Simulation summary

| Crystal | Case | Theory | Remark | Result |
|---|---|---|---|---|
| amorphous HfO2 film surface with an areal OH density of 6.7/nm² | MoO2Cl2 adsorbed on a full inhibitor layer of 3-hexyne (bound by hexyne + H* → C6H11*; 2.5 per nm²), less one molecule per cell,, 1.19 nm² cell | r2SCAN+rVV10 | one patch of a glass that a learned potential made | d(O_ads–Hf_surf), shortest 2.29 Å; d(Mo_ads–O_surf), shortest 2.03 Å; h(Mo) of the precursor above the uppermost heavy atom of the unperturbed layer -2.6 Å; Bader charge of the adsorbate -0.26 e |
| pristine W(110) | reaction Hf(MeCp)2Me2 → Hf(MeCp)Me2* + MeCp* (Hf(MeCp)2Me2 = dimethylbis(methylcyclopentadienyl)hafnium) at a full inhibitor layer of acetic acid (bound by AcOH → C2H3O2* + ½ H2; 7.4 per nm²), 1.48 nm² cell | rev-vdW-DF2//r2SCAN+rVV10 | not checked against measurements; a surface atom is drawn up, over an unknown barrier; from a constrained structure, not a true saddle; the inhibitors move aside, over an unknown barrier | transition-state energy referenced to the reactants at infinite separation 9.34 eV |
| clean (100)-oriented TiN surface | Mo(CO)6 adsorbed on a full inhibitor layer of trichloro(propyl)silane (bound by Si(nPr)Cl3 → SiC3H7Cl2* + Cl*; 1.7 per nm²), less one molecule per cell,, 1.78 nm² cell, gas at 10 Pa | transition-state theory on r2SCAN+rVV10 | not checked against measurements; its electronic state is in doubt; with estimated vibrations | base-10 logarithm of the equilibrium fractional coverage of the intact adsorbate at 250 °C, without reactions -2.1 |
| bare Ru(0001) | reaction Ru(EtCp)2 → C14H17Ru* + H* (by C-H scission; Ru(EtCp)2 = bis(ethylcyclopentadienyl)ruthenium) at a full inhibitor layer of phenylphosphonic acid (bound by PhPO3H2 → PC6H6O3* + ½ H2; 1.9 per nm²), less one molecule per cell,, 1.57 nm² cell | r2SCAN+rVV10 | not checked against measurements | transition-state energy referenced to the reactants at infinite separation -1.36 eV; transition-state energy relative to the adsorbed state 0.07 eV; ΔETS = ETS(with inhibitor) − ETS(without inhibitor), best site on each surface 0.93 eV; ΔE, separated reactants → adsorbed products -2.12 eV |
| amorphous SiO2 film surface with an areal OH density of 4.1/nm² | reaction O-H* + Ni(dmap)2 → O-Ni(dmap)* + Hdmap (Ni(dmap)2 = bis(1-dimethylamino-2-propoxo)nickel) at a full inhibitor layer of (dimethylamino)trimethylsilane (bound by SiMe3(NMe2) + H* → SiC3H9* + C2H7N; 2.8 per nm²), less one molecule per cell,, 1.45 nm² cell | rev-vdW-DF2//r2SCAN+rVV10 | not checked against measurements; one patch of a glass that a learned potential made; the slab has a lower form | reaction energy between isolated reactants and isolated products 0.75 eV |
| pristine Cu(111) | reaction Ru(EtCp)(dmpd) → C14H19Ru* + H* (by C-H scission; Ru(EtCp)(dmpd) = (2,4-dimethylpentadienyl)(ethylcyclopentadienyl)ruthenium) at a full inhibitor layer of acetylacetone (enol) (bound by Hacac → C5H7O2* + ½ H2; 2.7 per nm²), less one molecule per cell,, 1.48 nm² cell | r2SCAN+rVV10 | not checked against measurements; the inhibitors move aside, over an unknown barrier | transition-state energy referenced to the reactants at infinite separation 0.39 eV; transition-state energy relative to the adsorbed state 1.54 eV; ΔETS = ETS(with inhibitor) − ETS(without inhibitor), best site on each surface 0.46 eV; ΔE, separated reactants → adsorbed products -0.57 eV |